DFT results

| formula | symmetry | case | theory | result |
|---|---|---|---|---|
| C1b MnNiSb | - | - | G0W0@PBEsol | lifetime of electrons at 2 eV by G0W0 from PBEsol 5.1 fs; inelastic mean free path of electrons at 2 eV by G0W0 from PBEsol 2.1 nm; inelastic mean free path of electrons at 5 eV by G0W0 from PBEsol 1.4 nm; lifetime of holes at 2 eV by G0W0 from PBEsol 7.8 fs; inelastic mean free path of holes at 2 eV by G0W0 from PBEsol 1.1 nm; ratio of majority to minority electrons' paths at 2 eV by G0W0 from PBEsol 4.1 |
| antiperovskite Mn3InN | - | - | G0W0@PBEsol | lifetime of electrons at 2 eV by G0W0 from PBEsol 2.2 fs; inelastic mean free path of electrons at 2 eV by G0W0 from PBEsol 0.5 nm; inelastic mean free path of electrons at 5 eV by G0W0 from PBEsol 0.6 nm; lifetime of holes at 2 eV by G0W0 from PBEsol 2.7 fs; inelastic mean free path of holes at 2 eV by G0W0 from PBEsol 0.5 nm; ratio of majority to minority electrons' paths at 2 eV by G0W0 from PBEsol 1.6 |
| parkerite-type Ni3Bi2S2 | - | start: PBEsol | G0W0@PBEsol | lifetime of electrons at 2 eV by G0W0 from PBEsol 5.1 fs; inelastic mean free path of electrons at 2 eV by G0W0 from PBEsol 1.6 nm; lifetime of holes at 2 eV by G0W0 from PBEsol 5.5 fs; inelastic mean free path of holes at 2 eV by G0W0 from PBEsol 0.4 nm; inelastic mean free path of electrons at 5 eV by G0W0 from PBEsol 1.8 nm |
| Sc2AgHg | Fm-3m | start: PBEsol | G0W0@PBEsol | lifetime of electrons at 2 eV by G0W0 from PBEsol 2.1 fs; inelastic mean free path of electrons at 2 eV by G0W0 from PBEsol 0.7 nm; lifetime of holes at 2 eV by G0W0 from PBEsol 2.3 fs; inelastic mean free path of holes at 2 eV by G0W0 from PBEsol 1.8 nm; inelastic mean free path of electrons at 5 eV by G0W0 from PBEsol 0.3 nm |
| Heusler Ru2FeSi | - | - | G0W0@PBEsol | lifetime of electrons at 2 eV by G0W0 from PBEsol 4.0 fs; inelastic mean free path of electrons at 2 eV by G0W0 from PBEsol 2.4 nm; inelastic mean free path of electrons at 5 eV by G0W0 from PBEsol 1.2 nm; lifetime of holes at 2 eV by G0W0 from PBEsol 4.8 fs; inelastic mean free path of holes at 2 eV by G0W0 from PBEsol 1.2 nm; ratio of majority to minority electrons' paths at 2 eV by G0W0 from PBEsol 2.6 |
| Pt2In3 | P-3m1 | start: PBEsol | G0W0@PBEsol | lifetime of electrons at 2 eV by G0W0 from PBEsol 16.3 fs; inelastic mean free path of electrons at 2 eV by G0W0 from PBEsol 13.3 nm; lifetime of holes at 2 eV by G0W0 from PBEsol 17.1 fs; inelastic mean free path of holes at 2 eV by G0W0 from PBEsol 7.5 nm; inelastic mean free path of electrons at 5 eV by G0W0 from PBEsol 3.1 nm |
| TaGa3 | I4/mmm | start: PBEsol | G0W0@PBEsol | lifetime of electrons at 2 eV by G0W0 from PBEsol 10.2 fs; inelastic mean free path of electrons at 2 eV by G0W0 from PBEsol 5.3 nm; lifetime of holes at 2 eV by G0W0 from PBEsol 15.0 fs; inelastic mean free path of holes at 2 eV by G0W0 from PBEsol 7.9 nm; inelastic mean free path of electrons at 5 eV by G0W0 from PBEsol 1.6 nm |
| In3Se2 | R-3m | start: PBEsol | G0W0@PBEsol | lifetime of electrons at 2 eV by G0W0 from PBEsol 6.6 fs; inelastic mean free path of electrons at 2 eV by G0W0 from PBEsol 3.1 nm; lifetime of holes at 2 eV by G0W0 from PBEsol 5.1 fs; inelastic mean free path of holes at 2 eV by G0W0 from PBEsol 2.4 nm; inelastic mean free path of electrons at 5 eV by G0W0 from PBEsol 1.2 nm |
| tetragonal WSi2 | - | start: PBEsol | G0W0@PBEsol | lifetime of electrons at 2 eV by G0W0 from PBEsol 24.5 fs; inelastic mean free path of electrons at 2 eV by G0W0 from PBEsol 14.2 nm; lifetime of holes at 2 eV by G0W0 from PBEsol 24.1 fs; inelastic mean free path of holes at 2 eV by G0W0 from PBEsol 10.9 nm; inelastic mean free path of electrons at 5 eV by G0W0 from PBEsol 3.4 nm |
| RhPd3 | I4/mmm | - | G0W0@PBEsol | lifetime of electrons at 2 eV by G0W0 from PBEsol 4.6 fs; inelastic mean free path of electrons at 2 eV by G0W0 from PBEsol 5.9 nm; inelastic mean free path of electrons at 5 eV by G0W0 from PBEsol 2.5 nm; lifetime of holes at 2 eV by G0W0 from PBEsol 1.9 fs; inelastic mean free path of holes at 2 eV by G0W0 from PBEsol 0.7 nm; ratio of majority to minority electrons' paths at 2 eV by G0W0 from PBEsol 2.38 |